1. ZnHg3Se2Te2 in Cmm2: Stillinger-Weber (force field) bulk modulus 50 GPa
2. Ti2GaN in R-3m: PET-OMAD-S (machine-learned potential) (remark: without LO-TO splitting) highest zone-center phonon frequency 615 cm⁻¹
3. ordered Zn0.75Hg0.25Se in P-43m: DFT (r2SCAN) density 6.083 g/cm³, mean distance to the nearest neighbour 2.489 Å, lattice constant a 5.794 Å, mean distance from Zn to its 4 nearest neighbours 2.468 Å, mean distance from Hg to its 4 nearest neighbours 2.642 Å
4. NiLa2P2 in I4/mmm: PBEsol+DMFT largest lasting moment of a d shell in the paramagnet 0.005 μB, largest instantaneous moment of a d shell 0.578 μB, mass enhancement of the quasiparticles 1.005
5. PbSi3 in P3m1: DFT (LDA) density of states within about 0.2 eV of the Fermi level 0.181 states/eV per atom, mean Fermi velocity 3.927 10⁵ m/s
6. TaSi in Pnma: hybrid DFT (HSE06) lowest optical phonon at the zone centre (negative if imaginary) 101.8 cm⁻¹
7. ordered SrMg0.5Zn0.5 in P4/mmm, +3.38% shear deformation between [100] and [001]: PBEsol+SOC lowest optical phonon at the zone centre (negative if imaginary) 78.67 cm⁻¹
8. Mo2SiGe in Cmmm: WC density of states within about 0.2 eV of the Fermi level 0.852 states/eV per atom, mean Fermi velocity 5.107 10⁵ m/s
9. Mg2Ta2O7 in C2/m: SCAN+rVV10 hole mass (harmonic mean over directions) 1.523 m_e
10. CuZr4Mg in P4/mmm: SevenNet-l3i5 (machine-learned potential) elastic constant C44 41.26 GPa, Poisson's ratio (Hill average) 0.353, longitudinal speed of sound in a polycrystal 4.309 km/s, transverse speed of sound in a polycrystal 2.055 km/s, elastic Debye temperature 248.1 K
11. ordered Cs0.5Rb0.5F in P4/mmm: DFT (LDA) volume 19.5 Å³ per atom
12. CoRuSc2 in Fm-3m: DFT-PBEsol electron-phonon coupling constant λ 0.156, electrons' mean free path at 300 K 20.35 nm
13. Y3PdZn2 in P4/mmm: HISS theoretical band gap 0.00 eV
14. Bi2OS2 in P4/nmm: r²SCAN+D3(BJ) volume 21.7 Å³ per atom
15. YInSSe in R3m: DFT (r2SCAN) volume 27.8 Å³ per atom
16. Zr3Sn in I4/mmm: DFT-PBEsol lowest optical phonon at the zone centre (negative if imaginary) 127.4 cm⁻¹
17. ordered BaGa1.5Al0.5 in Cm: DFT-PBEsol formation energy -0.45 eV per atom
18. AlCrBi2O6 in R3, with the lattice vectors of Bi2CrGaO6: BLYP largest spin moment on one atom 2.749 μB
19. Ca4P2IBr in P2/m: DFT-PBEsol bulk modulus 37 GPa
20. ZnHgMgSe3 in P3m1, (11-20) plane strained biaxially by -3%: AM05 theoretical band gap 0.27 eV
21. Sc2GeSe in C2/m: SG4 density of states within about 0.4 eV of the Fermi level 0.296 states/eV per atom
22. Sn2Ge2S3Te in Pm: r²SCAN+rVV10 density 5.034 g/cm³, mean distance to the nearest neighbour 2.551 Å, lattice constant a 4.722 Å, lattice constant b 3.900 Å, lattice constant c 10.86 Å, β of the conventional cell 90.23 °
23. RhRuP in F-43m: hybrid DFT (HSE06) volume 13.7 Å³ per atom
24. AuCu in R-3m: PET-OMAD-S (machine-learned potential) shear modulus (Hill average) 38.95 GPa, Young's modulus (Hill average) 107.9 GPa, Poisson's ratio (Hill average) 0.386, longitudinal speed of sound in a polycrystal 3.743 km/s, transverse speed of sound in a polycrystal 1.615 km/s, elastic Debye temperature 222.9 K [expt.: AuCu (fcc, Fm-3m): Young's modulus = 102.97 GPa (polycrystal)]
25. GaMgCaSr in F-43m: DFT-PBEsol lowest optical phonon at the zone centre (negative if imaginary) 83.89 cm⁻¹, electron-phonon coupling constant λ 0.640, electrons' mean free path at 300 K 3.900 nm
26. CsRbSe in P4/nmm: DFT-PBEsol formation energy -1.05 eV per atom
27. Cu2Ni in I4/mmm, uniaxial strain ε = -2.4% along [110]: hybrid DFT (HSE06) density of states within about 0.2 eV of the Fermi level 0.359 states/eV per atom, mean Fermi velocity 8.374 10⁵ m/s, energy relative to the unstrained cell 1.590 meV/atom, uniaxial stress, positive in tension -1.797 GPa
28. VCsOBrCl3 in P1: DFT (r2SCAN) (remark: doubtful) hole mass (harmonic mean over directions) 3.021 m_e
29. AgAuCaSr in F-43m: DFT (r2SCAN) electron-phonon coupling constant λ 0.429, electrons' mean free path at 300 K 7.394 nm
30. Hg2Mg2Se3Te in R3m, (11-20) plane strained biaxially by +2%: MACE-MPA-0 (machine-learned potential) (remark: without LO-TO splitting) highest zone-center phonon frequency 278 cm⁻¹
31. Sn2BaS3 in C2/c: DFT (r2SCAN) hole mass (harmonic mean over directions) 0.940 m_e
32. BiCa4K4As3 in I4mm: DFT-PBEsol highest zone-centre vibration of the computed cell 246.1 cm⁻¹, energy of mixing from KCaAs and KCaBi in the P4/nmm structure 7.852 meV/atom